Computed values

When the reaction O-H* + HfCp(NMe2)3 → O-Hf(C5H5)(NMe2)2* + HNMe2 (HfCp(NMe2)3 = (cyclopentadienyl)tris(dimethylamido)hafnium) at a full inhibitor layer of butylamine (bound by BuNH2 + OH* → C4H10N* + H2O; 4.2 per nm²), less one molecule per cell, on amorphous HfO2 with 6.7 OH per 100 Å² of surface (1.19 nm² cell, gas at 10 Pa) is calculated with transition-state theory on ωB97M-V//r2SCAN+rVV10 (remark: not checked against measurements; a surface atom is drawn up, over an unknown barrier; from a constrained structure, not a true saddle; one patch of a glass that a learned potential made; the top may be a constrained point on the way into the layer; with estimated vibrations), the log k (base 10, k in s⁻¹) for the surface reaction from the adsorbed state at 250 °C is -6.3. We ran r2SCAN+rVV10 on regular network Zn-O bond near the interface of a-InGa3Zn2O8 with an a-Al2O3 overlayer (1.6 Å into the amorphous InGa3Zn2O8 from interface 1, total charge 0, reaction: Zn-O + H2 → Zn-H + H-O) (remark: one path at one site in one model; not checked against measurements) and found that its E_IS − E(site⁰) − E(H2, gas) is 0.72 eV, its TS energy referenced to the separated reactants, neutral site and gas-phase H2 is 1.18 eV and its final-state energy, E_FS, with the bare neutral site and H2 in the gas phase as the energy zero is 0.95 eV. When the elementary step SiF2CH3* + * → CH3* + SiF2* on Ru(0001) is calculated with rev-vdW-DF2 (remark: this method missed its lab check), the E_a from the adsorbed reactant is 0.27 eV. We ran RPBE on r2SCAN geometries on Mn on Ta's site at the top of the slip by 1/2[1-11] on (110) in Ta (Im-3m) (remark: not checked against measurements; this method finds another magnetic state) and found that its E_seg at the site nearest the fault plane, negative for binding is -0.024 eV. When an O vacancy holding one H in amorphous Ga-Zn oxide (Ga:Zn = 2:1) (Fermi level at the conduction band minimum, against ½O2 and ½H2) is calculated with HSE06 (remark: a learned potential made the glass; not checked against measurements; some of its traps are shallow in r2SCAN, and may ionise in a larger cell), the σ(E_f) over sites, q = -1 is 0.46 eV. We ran LDA on w-GaN:Lu with Lu at 8.33% of cation sites (stress-free, one quasi-random Ga44Lu4N48 cell, uniform polarization reversal through the layered hexagonal structure) (remark: the same calculation in r2SCAN+rVV10 missed its lab check; real films switch at far lower fields) and found that its intrinsic coercive field from the maximum slope of the switching path, forward is 35.9 MV/cm and its backward-switching intrinsic E_c, from the steepest gradient of the energy–polarization path is 36.0 MV/cm. When a random distribution of P on the Si sublattice of cubic cobalt disilicide (CoSi2) (Fm-3m) (12.1 per 100 lattice sites, or 18% of the Si sites, atoms at rest, averaged over directions) is calculated with r2SCAN + Kubo-Greenwood on PBEsol geometries (remark: not checked against measurements; the extrapolation to zero broadening is over 20% unsure), the residual resistivity ρ_0 is 9.4 micro-ohm cm and the residual resistivity per unit defect concentration is 0.78 μΩ cm per % of sites. We ran r2SCAN-D4//ωB97X-D3(BJ) on the gas-phase reaction HfCl4 + SiH3OSiOSiH3 → Hf(SiCl(OSiH3)2)Cl3 (second reactant: a molecular model of a twofold Si, which is a silylene; surface modeled: silica) (remark: not checked against measurements) and found that its relative enthalpy ΔH of the singlet TS in step 1 of 2 at 298 K (separated reactants as zero) is -56.9 kJ/mol.